Simulation summary

DD-PBE0 on HSE06 geometries gives Li on Zn's site next to Mg on Zn's site in wurtzite ZnO (P63mc) (charge 0, spin 1/2, about Cs symmetry, nucleus: Zn with 4 O at 1.94 to 2.01 Å, 2.01 Å from the atom with the most spin, mean of 2 alike) (remark: the isotropic part lacks core polarization) a ⁶⁷Zn isotropic hyperfine interaction A_iso of -20.8 MHz and an axial hyperfine parameter b(⁶⁷Zn) (where A∥ = a + 2b) of -2.18 MHz.